formula & method & result \\
\hline
Ag_(1−x)In_x (x = 0.15%) with 25 nm crystallites and Σ5(310) grain boundaries & PBE with saddles & intragranular solute concentration 0.145 at%; energy of segregation -0.108 eV \\
Cu_(1−x)Zr_x (x = 0.39%) with 30 nm crystallites and Σ5(310) grain boundaries & PBE segregation energy in McLean's isotherm & intragranular solute concentration 0.007 at% \\
Ag with 0.8% Sc, 25 nm grains and Σ5(310) boundaries & PBE segregation energy in McLean's isotherm & intragranular solute concentration 0.281 at% \\
Cu_(1−x)Nb_x (x = 0.15%) with 120 nm crystallites and Σ5(310) grain boundaries & PBE segregation energy in McLean's isotherm & intragranular solute concentration 0.054 at% \\
Cu_(1−x)Y_x (x = 0.15%) with 90 nm crystallites and Σ5(310) grain boundaries & PBE segregation energy in McLean's isotherm & intragranular solute concentration 0.022 at% \\
Al_(1−x)Ca_x (x = 0.15%) with 200 nm crystallites and Σ5(310) grain boundaries & PBE segregation energy in McLean's isotherm & intragranular solute concentration 0.086 at% \\
Cu_(1−x)In_x (x = 0.155%) with 80 nm crystallites and Σ5(310) grain boundaries & PBE segregation energy in McLean's isotherm & intragranular solute concentration 0.012 at% \\
Al–Y alloy (Y content: 0.3%, crystallite size: 200 nm, grain boundary type: Σ5(100) twist) & PBE with saddles & intragranular solute concentration 0.260 at%; energy of segregation -0.652 eV; log10 lifetime (h) -2.37 \\